Simulation summary

Within transition-state theory on rev-vdW-DF2//r²SCAN+rVV10, bis(ethylcyclopentadienyl)ruthenium adsorbed on a full inhibitor layer of butyl(dimethylamino)dimethylsilane (bound by SiMe2(nBu)(NMe2) + H* → SiC6H15* + C2H7N; 2.1 per nm²) on amorphous SiO2 with 4.1 OH/nm² (1.45 nm² cell) (remark: not checked against measurements; one patch of a glass that a learned potential made; the slab has a lower form; with estimated vibrations) is found to have an activation energy of non-dissociative desorption at 250 °C (Arrhenius) of 0.57 eV, a decadic logarithm of the molecular desorption rate constant in s⁻¹ at 150 °C of 11.5 and a decadic logarithm of the molecular desorption rate constant in s⁻¹ at 250 °C of 12.8.
Tricarbonyl(2,3-dimethylbutadiene)ruthenium adsorbed on amorphous Al2O3 with 7.2 OH/nm² (1.11 nm² cell) was studied in transition-state theory on optB88-vdW//r²SCAN+rVV10 (remark: not checked against measurements; one patch of a glass that a learned potential made; the slab has a lower form), where its activation energy of non-dissociative desorption at 250 °C (Arrhenius) equals 1.02 eV, its decadic logarithm of the molecular desorption rate constant in s⁻¹ at 150 °C equals 6.0, its decadic logarithm of the molecular desorption rate constant in s⁻¹ at 250 °C equals 8.4, its decadic logarithm of the molecular desorption rate constant in s⁻¹ at 350 °C equals 9.9 and its decadic logarithm of the molecular desorption rate constant in s⁻¹ at 450 °C equals 11.0.
HfCl4 adsorbed on a full inhibitor layer of 1,2-ethanedithiol (bound by ethanedithiol + NH2* → C2H5S2* + NH3; 3.4 per nm²) on amorphous Si3N4 with surface densities of 4.3 NH2 and 4.3 NH per nm² (1.16 nm² cell) was studied in transition-state theory on r²SCAN+rVV10 (remark: not checked against measurements; one patch of a glass that a learned potential made; the reference layer relaxed to a lower form; the slab has a lower form; with estimated vibrations), where its activation energy of non-dissociative desorption at 250 °C (Arrhenius) equals 1.17 eV, its log10 A (s⁻¹), molecular desorption, 250 °C equals 17.4, its decadic logarithm of the molecular desorption rate constant in s⁻¹ at 150 °C equals 3.4, its decadic logarithm of the molecular desorption rate constant in s⁻¹ at 250 °C equals 6.1 and its decadic logarithm of the molecular desorption rate constant in s⁻¹ at 350 °C equals 7.9.
Butanethiol adsorbed on chlorinated (-111) face of monoclinic-phase HfO2 with 2.3 singly coordinated and 6.9 bridging Cl ligands per nm² (1.31 nm² cell) was studied in transition-state theory on HSE06-D3(BJ)//r²SCAN+rVV10 (remark: not checked against measurements; includes the strain of a crowded layer), where its activation energy of non-dissociative desorption at 250 °C (Arrhenius) equals 0.54 eV, its decadic logarithm of the molecular desorption rate constant in s⁻¹ at 150 °C equals 10.5, its decadic logarithm of the molecular desorption rate constant in s⁻¹ at 250 °C equals 11.7, its decadic logarithm of the molecular desorption rate constant in s⁻¹ at 350 °C equals 12.5 and its decadic logarithm of the molecular desorption rate constant in s⁻¹ at 450 °C equals 13.1.
Bis(cyclopentadienyl)ruthenium adsorbed on a full inhibitor layer of ethanol (bound by EtOH → C2H5O* + ½ H2; 5.7 per nm²), less one molecule per cell, on bare Ru(0001) (1.57 nm² cell) was studied in transition-state theory on r²SCAN+rVV10 (remark: not checked against measurements; with estimated vibrations), where its activation energy of non-dissociative desorption at 250 °C (Arrhenius) equals 0.55 eV, its log10 A (s⁻¹), molecular desorption, 250 °C equals 16.3, its decadic logarithm of the molecular desorption rate constant in s⁻¹ at 150 °C equals 9.7, its decadic logarithm of the molecular desorption rate constant in s⁻¹ at 250 °C equals 11.0 and its decadic logarithm of the molecular desorption rate constant in s⁻¹ at 350 °C equals 11.8.
Within transition-state theory on r²SCAN+rVV10, MoO2Cl2 adsorbed on clean (110) facet of W (1.13 nm² cell) (remark: the adsorbed molecule has a nearly broken bond) is found to have an activation energy of non-dissociative desorption at 250 °C (Arrhenius) of 5.07 eV, a log10 A (s⁻¹), molecular desorption, 250 °C of 18.1, a decadic logarithm of the molecular desorption rate constant in s⁻¹ at 150 °C of -42.4, a decadic logarithm of the molecular desorption rate constant in s⁻¹ at 250 °C of -30.8, a decadic logarithm of the molecular desorption rate constant in s⁻¹ at 350 °C of -23.0 and a decadic logarithm of the molecular desorption rate constant in s⁻¹ at 450 °C of -17.4.
Within transition-state theory on r²SCAN+rVV10, HfCl4 adsorbed on a full inhibitor layer of bis(dimethylamino)dimethylsilane (bound by SiMe2(NMe2)2 + H* → SiC4H12N* + C2H7N; 2.0 per nm²) on amorphous TiO2 with 4.1 OH/nm² (1.46 nm² cell) (remark: not checked against measurements; one patch of a glass that a learned potential made; with estimated vibrations) is found to have an activation energy of non-dissociative desorption at 250 °C (Arrhenius) of 1.28 eV, a log10 A (s⁻¹), molecular desorption, 250 °C of 17.8, a decadic logarithm of the molecular desorption rate constant in s⁻¹ at 150 °C of 2.6, a decadic logarithm of the molecular desorption rate constant in s⁻¹ at 250 °C of 5.5 and a decadic logarithm of the molecular desorption rate constant in s⁻¹ at 350 °C of 7.5.
TiCl4 adsorbed on a full inhibitor layer of aniline (bound by aniline → C6H6N* + ½ H2; 4.5 per nm²), less one molecule per cell, on bare TiN(100) (1.78 nm² cell) was studied in transition-state theory on optB88-vdW//r²SCAN+rVV10 (remark: not checked against measurements; with estimated vibrations), where its activation energy of non-dissociative desorption at 250 °C (Arrhenius) equals 2.53 eV, its decadic logarithm of the molecular desorption rate constant in s⁻¹ at 150 °C equals -11.9, its decadic logarithm of the molecular desorption rate constant in s⁻¹ at 250 °C equals -6.2 and its decadic logarithm of the molecular desorption rate constant in s⁻¹ at 350 °C equals -2.3.